DFT results

orthorhombic TiSi2 (Fddd, no. 70) (C54 structure, axes b < a < c, in tension along [101], other stresses relaxed) was studied in DFT (r2SCAN), where its distance between the Si-Si neighbours that the load stretches most (at 12.5% tensile strain) equals 2.710 Å, its distance between the Si-Si neighbours that the load stretches most (at 15% tensile strain) equals 2.810 Å, its distance between the Si-Si neighbours that the load stretches most (at 15.7% tensile strain) equals 2.837 Å, its distance between the Si-Si neighbours that the load stretches most (at 16.2% tensile strain) equals 2.862 Å, its distance between the Si-Si neighbours that the load stretches most (at 16.9% tensile strain) equals 2.894 Å and its distance between the Si-Si neighbours that the load stretches most (at 17.5% tensile strain) equals 2.929 Å.
orthorhombic NiSi (Pnma, no. 62) (MnP-type structure, axes b < a < c, in compression along [001], other stresses relaxed) was studied in DFT (r2SCAN), where its distance between the Si-Si neighbours that the load stretches most (at 0% compressive strain) equals 2.646 Å, its distance between the Si-Si neighbours that the load stretches most (at 0.8% compressive strain) equals 2.652 Å, its distance between the Si-Si neighbours that the load stretches most (at 2% compressive strain) equals 2.662 Å, its distance between the Si-Si neighbours that the load stretches most (at 4% compressive strain) equals 2.680 Å, its distance between the Si-Si neighbours that the load stretches most (at 6% compressive strain) equals 2.700 Å and its distance between the Si-Si neighbours that the load stretches most (at 8% compressive strain) equals 2.727 Å.
An ordered alloy with Mg on 1 of 16 Si sites in Si (Fd-3m) (neutral Si15Mg cell of symmetry F-43m, in shear on (111) along [11-2], other stresses relaxed) was studied in DFT (r2SCAN), where its distance between the Si-Si neighbours that the load stretches most (at 38.5% shear strain) equals 2.445 Å and its distance between the Si-Si neighbours that the load stretches most (at 42% shear strain) equals 2.448 Å.
Within DFT (r2SCAN), cubic CoSi2 (Fm-3m, no. 225) (fluorite-type structure, under a constant hydrostatic pressure of 4 GPa, in tension along [100], other stresses relaxed, stress and strain counted from the hydrostatic state) (remark: run without spin, though a magnetic state lies lower at the highest stress; past the first instability in r2SCAN) is found to have a distance between the Si-Si neighbours that the load stretches most (at 30% tensile strain) of 3.431 Å, a distance between the Si-Si neighbours that the load stretches most (at 32.5% tensile strain) of 3.497 Å, a distance between the Si-Si neighbours that the load stretches most (at 35% tensile strain) of 3.563 Å, a distance between the Si-Si neighbours that the load stretches most (at 37.5% tensile strain) of 3.629 Å, a distance between the Si-Si neighbours that the load stretches most (at 40% tensile strain) of 3.695 Å and a distance between the Si-Si neighbours that the load stretches most (at 42.5% tensile strain) of 3.761 Å.
tetragonal WSi2 (I4/mmm, no. 139) (C11b structure, in uniaxial strain normal to (100), lateral lattice held) was studied in DFT (r2SCAN), where its distance between the Si-Si neighbours that the load stretches most (at 0% tensile strain) equals 2.628 Å, its distance between the Si-Si neighbours that the load stretches most (at 1.2% tensile strain) equals 2.641 Å, its distance between the Si-Si neighbours that the load stretches most (at 3% tensile strain) equals 2.661 Å, its distance between the Si-Si neighbours that the load stretches most (at 6% tensile strain) equals 2.695 Å, its distance between the Si-Si neighbours that the load stretches most (at 9% tensile strain) equals 2.729 Å and its distance between the Si-Si neighbours that the load stretches most (at 12% tensile strain) equals 2.764 Å.
Within DFT (r2SCAN), tetragonal MoSi2 (I4/mmm, no. 139) (C11b structure, in shear on (110) along [1-11], other stresses relaxed) is found to have a distance between the Si-Si neighbours that the load stretches most (at 0% shear strain) of 2.628 Å, a distance between the Si-Si neighbours that the load stretches most (at 1.4% shear strain) of 2.644 Å, a distance between the Si-Si neighbours that the load stretches most (at 3.5% shear strain) of 2.670 Å, a distance between the Si-Si neighbours that the load stretches most (at 7% shear strain) of 2.719 Å, a distance between the Si-Si neighbours that the load stretches most (at 10.5% shear strain) of 2.769 Å and a distance between the Si-Si neighbours that the load stretches most (at 14% shear strain) of 2.823 Å.